Crystal & Space group & Method & Remark & Mixing energy relative to YPtAg and ScPtAg in the Cmcm structure [meV/atom] \\
\hline
Y3ScPt4Ag4 & Cm & HSE12+SOC & doubtful: it includes the strain energy of another functional's geometry & 9.831 \\
YSc3Pt4Ag4 & Cm & PET-MAD-S 1.6 (machine-learned potential) & doubtful & 16.10 \\